DFT results

formula  space group  functional  result
Ca8Rh2Cu  Cm  r²SCAN  Fermi-level DOS projected onto Ca 3d orbitals (per eV per Ca atom) 0.40; Fermi-level DOS projected onto Rh 4d orbitals (per eV per Rh atom) 0.19; Fermi-level DOS projected onto Cu 3d orbitals (per eV per Cu atom) 0.042
Ba$_2$NiPdN  P4/mmm  r²SCAN  Fermi-level DOS projected onto Ba 5d orbitals (per eV per Ba atom) 0.28; Fermi-level DOS projected onto Ni 3d orbitals (per eV per Ni atom) 0.55; Fermi-level DOS projected onto Pd 4d orbitals (per eV per Pd atom) 0.15; Fermi-level DOS projected onto N 2p orbitals (per eV per N atom) 0.32
Y$_6$SiAs$_2$Te$_3$  C2/m  r2SCAN+rVV10  Fermi-level DOS projected onto Y 4d orbitals (per eV per Y atom) 0.56; Fermi-level DOS projected onto Si 3p orbitals (per eV per Si atom) 0.094; Fermi-level DOS projected onto As 4s orbitals (per eV per As atom) 0.003; Fermi-level DOS projected onto As 4p orbitals (per eV per As atom) 0.061; Fermi-level DOS projected onto Te 5s orbitals (per eV per Te atom) 0.003; Fermi-level DOS projected onto Te 5p orbitals (per eV per Te atom) 0.078
Y$_3$Rh$_9$GeB$_2$  P$\bar{3}$m1  r²SCAN  Fermi-level DOS projected onto Y 4d orbitals (per eV per Y atom) 0.060; Fermi-level DOS projected onto Rh 4d orbitals (per eV per Rh atom) 0.85; Fermi-level DOS projected onto Ge 4s orbitals (per eV per Ge atom) 0.001; Fermi-level DOS projected onto Ge 4p orbitals (per eV per Ge atom) 0.020; Fermi-level DOS projected onto B 2p orbitals (per eV per B atom) 0.019
Pt5Ag3  Amm2  r²SCAN  Fermi-level DOS projected onto Pt 5d orbitals (per eV per Pt atom) 1.16; Fermi-level DOS projected onto Ag 4d orbitals (per eV per Ag atom) 0.082
Y10In3Sn3  P-62m  r²SCAN  Fermi-level DOS projected onto Y 4d orbitals (per eV per Y atom) 0.52; Fermi-level DOS projected onto In 5s orbitals (per eV per In atom) 0.005; Fermi-level DOS projected onto In 5p orbitals (per eV per In atom) 0.23; Fermi-level DOS projected onto Sn 5s orbitals (per eV per Sn atom) 0.004; Fermi-level DOS projected onto Sn 5p orbitals (per eV per Sn atom) 0.092
Ag$_3$Sn$_2$GeTe$_6$  C2/m  r2SCAN+rVV10  Fermi-level DOS projected onto Ag 4d orbitals (per eV per Ag atom) 0.066; Fermi-level DOS projected onto Sn 5s orbitals (per eV per Sn atom) 0.16; Fermi-level DOS projected onto Sn 5p orbitals (per eV per Sn atom) 0.074; Fermi-level DOS projected onto Ge 4s orbitals (per eV per Ge atom) 0.16; Fermi-level DOS projected onto Ge 4p orbitals (per eV per Ge atom) 0.088; Fermi-level DOS projected onto Te 5s orbitals (per eV per Te atom) 0.010
Ca$_6$In$_5$  Immm  r²SCAN  Fermi-level DOS projected onto Ca 3d orbitals (per eV per Ca atom) 0.34; Fermi-level DOS projected onto In 5s orbitals (per eV per In atom) 0.046; Fermi-level DOS projected onto In 5p orbitals (per eV per In atom) 0.63
Nb12VAl3  Pmmm  r²SCAN  Fermi-level DOS projected onto Nb 4d orbitals (per eV per Nb atom) 1.11; Fermi-level DOS projected onto V 3d orbitals (per eV per V atom) 0.94; Fermi-level DOS projected onto Al 3p orbitals (per eV per Al atom) 0.29
Gd$_2$CBr  P6$_3$/mmc  r²SCAN  Fermi-level DOS projected onto Gd 5d orbitals (per eV per Gd atom) 0.45; Fermi-level DOS projected onto Gd 4f orbitals (per eV per Gd atom) 0.013; Fermi-level DOS projected onto C 2p orbitals (per eV per C atom) 0.022; Fermi-level DOS projected onto Br 4p orbitals (per eV per Br atom) 0.010
Ca$_3$PdAu$_8$  R3m  r²SCAN  Fermi-level DOS projected onto Ca 3d orbitals (per eV per Ca atom) 0.30; Fermi-level DOS projected onto Pd 4d orbitals (per eV per Pd atom) 0.15; Fermi-level DOS projected onto Au 5d orbitals (per eV per Au atom) 0.096
Ti$_6$Sn$_2$ON  C2/m  r²SCAN  Fermi-level DOS projected onto Ti 3d orbitals (per eV per Ti atom) 0.96; Fermi-level DOS projected onto Sn 5s orbitals (per eV per Sn atom) 0.010; Fermi-level DOS projected onto Sn 5p orbitals (per eV per Sn atom) 0.15; Fermi-level DOS projected onto O 2p orbitals (per eV per O atom) 0.074; Fermi-level DOS projected onto N 2p orbitals (per eV per N atom) 0.071
Sr3Pd2In9  Immm  r²SCAN  Fermi-level DOS projected onto Sr 4d orbitals (per eV per Sr atom) 0.36; Fermi-level DOS projected onto Pd 4d orbitals (per eV per Pd atom) 0.22; Fermi-level DOS projected onto In 5s orbitals (per eV per In atom) 0.036; Fermi-level DOS projected onto In 5p orbitals (per eV per In atom) 0.32
Rb2UTe3O12  R-3m  r²SCAN  Fermi-level DOS projected onto U 6d orbitals (per eV per U atom) 0.041; Fermi-level DOS projected onto U 5f orbitals (per eV per U atom) 0.32; Fermi-level DOS projected onto Te 5s orbitals (per eV per Te atom) 0.15; Fermi-level DOS projected onto Te 5p orbitals (per eV per Te atom) 0.016; Fermi-level DOS projected onto O 2p orbitals (per eV per O atom) 0.045
La$_3$Zn$_4$Ge$_4$  C2/m  r²SCAN  Fermi-level DOS projected onto La 5d orbitals (per eV per La atom) 0.54; Fermi-level DOS projected onto La 4f orbitals (per eV per La atom) 0.063; Fermi-level DOS projected onto Zn 3d orbitals (per eV per Zn atom) 0.008; Fermi-level DOS projected onto Ge 4s orbitals (per eV per Ge atom) 0.012; Fermi-level DOS projected onto Ge 4p orbitals (per eV per Ge atom) 0.14
AlIrO$_4$  Cmmm  r²SCAN  Fermi-level DOS projected onto Al 3p orbitals (per eV per Al atom) 0.005; Fermi-level DOS projected onto Ir 5d orbitals (per eV per Ir atom) 0.10; Fermi-level DOS projected onto O 2p orbitals (per eV per O atom) 0.022
BaMgNiGa$_2$  P4/mmm  r²SCAN  Fermi-level DOS projected onto Ba 5d orbitals (per eV per Ba atom) 0.55; Fermi-level DOS projected onto Ni 3d orbitals (per eV per Ni atom) 0.39; Fermi-level DOS projected onto Ga 4s orbitals (per eV per Ga atom) 0.023; Fermi-level DOS projected onto Ga 4p orbitals (per eV per Ga atom) 0.32
RbTl$_3$Mn$_2$Cl$_9$  P$\bar{3}$m1  r2SCAN+U+rVV10  Fermi-level DOS projected onto Tl 6s orbitals (per eV per Tl atom) 0.00; Fermi-level DOS projected onto Tl 6p orbitals (per eV per Tl atom) 0.00; Fermi-level DOS projected onto Mn 3d orbitals (per eV per Mn atom) 0.37; Fermi-level DOS projected onto Cl 3p orbitals (per eV per Cl atom) 0.16
TaRh3  R-3m  r²SCAN  Fermi-level DOS projected onto Ta 5d orbitals (per eV per Ta atom) 0.24; Fermi-level DOS projected onto Rh 4d orbitals (per eV per Rh atom) 0.50
Ce6NbO12  R-3  r2SCAN+U  Fermi-level DOS projected onto Ce 5d orbitals (per eV per Ce atom) 0.014; Fermi-level DOS projected onto Ce 4f orbitals (per eV per Ce atom) 2.91; Fermi-level DOS projected onto Nb 4d orbitals (per eV per Nb atom) 0.041; Fermi-level DOS projected onto O 2p orbitals (per eV per O atom) 0.018
ScNb5C3  C2/m  r²SCAN  Fermi-level DOS projected onto Sc 3d orbitals (per eV per Sc atom) 0.41; Fermi-level DOS projected onto Nb 4d orbitals (per eV per Nb atom) 0.54; Fermi-level DOS projected onto C 2p orbitals (per eV per C atom) 0.079
Ba2Ag5Al3  Ibam  r²SCAN  Fermi-level DOS projected onto Ba 5d orbitals (per eV per Ba atom) 0.62; Fermi-level DOS projected onto Ag 4d orbitals (per eV per Ag atom) 0.057; Fermi-level DOS projected onto Al 3p orbitals (per eV per Al atom) 0.82
PrCo2As2  I4/mmm  r²SCAN  Fermi-level DOS projected onto Pr 5d orbitals (per eV per Pr atom) 0.39; Fermi-level DOS projected onto Co 3d orbitals (per eV per Co atom) 0.54; Fermi-level DOS projected onto As 4s orbitals (per eV per As atom) 0.030; Fermi-level DOS projected onto As 4p orbitals (per eV per As atom) 0.21
AgAu$_2$GaTe$_4$  I$\bar{4}$2m  r2SCAN+rVV10  Fermi-level DOS projected onto Ag 4d orbitals (per eV per Ag atom) 0.20; Fermi-level DOS projected onto Au 5d orbitals (per eV per Au atom) 0.39; Fermi-level DOS projected onto Ga 4s orbitals (per eV per Ga atom) 0.018; Fermi-level DOS projected onto Ga 4p orbitals (per eV per Ga atom) 0.075; Fermi-level DOS projected onto Te 5s orbitals (per eV per Te atom) 0.010; Fermi-level DOS projected onto Te 5p orbitals (per eV per Te atom) 0.84